Computed values

Si substituting for Ti at the coincidence interface of C54 TiSi2(001) with bcc Ta(110), one antisite atom per 1.18 nm², matched at 6:15 surface cells, rotated by 10.7°, Ta strained by 1.6% and 0.2%, with a the shortest axis and c the longest by r²SCAN (remark: not checked against measurements; an idealized interface, with no sites tried inside the Ta; the conductor would break within itself first) → free-surface segregation energy from a substitutional site in bulk TiSi2 (negative if bound) (antisite atom on the Ta fracture surface) -4.37 eV
Mn substituting for Ti at the coherent interface of C54 TiSi2(001) with O-terminated α-quartz SiO2(0001), one solute atom per 0.59 nm², matched at 1:1 surface cells, rotated by 0.1°, SiO2 strained by -2.9% and -3.4%, with a the shortest axis and c the longest by r²SCAN (remark: not checked against measurements; an idealized interface, with no sites tried inside the SiO2; the fracture surfaces are metastable; the host has moments that may be an artifact; the conductor would break within itself first; the bare oxygen-rich face may have a lower form) → surface segregation energy of a substitutional solute from bulk TiSi₂ onto the TiSi₂ fracture surface (< 0 when bound) -1.58 eV